distorted cubic TaN(100) without adsorbates, Si atom (bonded to H and 3 Cl, and to Ta of the surface) of intact adsorbed SiHCl3, adsorption density 0.65 nm⁻² | r2SCAN+rVV10 (remark: the thin slab distorts; the surface is metastable, as it has a lower form; partly dissociated, with a bond stretched by over 18%; at best metastable, as a reacted form is lower) | Si–H bond length 1.49 angstrom | distance from Si to its nearest bonded Cl neighbour 2.39 angstrom | largest bond length d(Si–Cl) 2.45 angstrom | Si(adsorbate)-Ta(surface) bond distance 2.72 angstrom | z − z(top heavy atom of the adsorbate-free surface) 1.9 angstrom
adsorbate-free Pt (111) facet, Si atom (in SiH; bonded to H, and to 3 Pt of the surface) of reacted SiH4 (split into SiH (on Pt) and 3 × H (on Pt)), adsorption density 0.94 nm⁻² | r2SCAN+rVV10 (remark: other products may be lower) | Si–H bond length 1.48 angstrom | minimum Si–Pt bond distance to the substrate 2.27 angstrom | distance from Si to the farthest surface Pt atom bonded to it 2.28 angstrom | z − z(top heavy atom of the adsorbate-free surface) 1.7 angstrom
Si(100)-(2×1), with one H on each dimer atom, surface Si atom (bonded to H and 2 Si; 0.1 Å above the adsorbate-free surface's top heavy atom) beside adsorbed atomic H, coverage 0.85 per nm² | r2SCAN+rVV10 (remark: a bond of the surface opens) | Si–H bond length 1.49 angstrom | internuclear distance of the silicon-silicon bond 2.32 angstrom